Computed values

| compound | space group | case | theory | cell volume per atom [Å³/atom] |
|---|---|---|---|---|
| rhombohedral Sn2GeTe6 | R-3, rhombohedral | - | vdW-DF-C09 | 29.9 |
| tetragonal ordered NiS0.5Se0.5 | I-4m2, tetragonal | - | WC | 17.0 |
| tetragonal Co6PtNi | P4/nmm, tetragonal | - | GGA-PBEsol | 11.0 |
| orthorhombic NiSrGe2 | Cmcm, orthorhombic | ε_biax = -1.2% in the (010) plane | r²SCAN | 19.5 |